adatom of Mo on free-standing monolayer MoS2 (2H) under 2% biaxial compression / rev-vdW-DF2 (remark: the same atoms are lower as another defect; not checked against measurements) / binding energy of the free neutral atom to the sheet (positive if bound) 1.34 eV
N adatom on free-standing monolayer 2H-MoTe2 / HSE06 (remark: the same atoms are lower as another defect; not checked against measurements) / binding energy of the free neutral atom to the sheet (positive if bound) 0.63 eV
N adatom defect in free-standing monolayer InSe / HSE06 (remark: the same atoms are lower as another defect; not checked against measurements) / binding energy of the free neutral atom to the sheet (positive if bound) 1.00 eV
intralayer Si interstitial in free-standing monolayer 2H-WS2 / r2SCAN+rVV10 (remark: the same atoms are lower as another defect; not checked against measurements) / binding energy of the free neutral atom to the sheet (positive if bound) -0.32 eV
interstitial Se inside the layer in free-standing monolayer WSe2 (2H) under 2% biaxial compression / rev-vdW-DF2 (remark: the same atoms are lower as another defect; not checked against measurements) / binding energy of the free neutral atom to the sheet (positive if bound) -4.08 eV